| crystal | symmetry | method | remark | mean electron mass [electron masses] |
|---|---|---|---|---|
| rhombohedral NaLi2Rh3S6 | R-3, rhombohedral | PBEsol | - | 0.38 |
| KNa2Au3P2 | R-3m | HSE06 | - | 0.25 |
| tetragonal Ca2BiF | P4/nmm, tetragonal | PBEsol | - | 0.82 |
| monoclinic RhPoBr | C2/m, monoclinic | BEEF-vdW | - | 0.39 |
| hexagonal NaSrBi | P-62m, hexagonal | WC | doubtful: the gap is so narrow that the bands may be inverted | 0.04 |
| monoclinic MgHgTeSe | Pm, monoclinic | LMBJ | - | 0.17 |
| monoclinic Cs2KRbTe4Se2 | Cm, monoclinic | LDA | - | 0.44 |
| tetragonal Ta2RuNiSn2 | I-42d, tetragonal | PBEsol | - | 0.64 |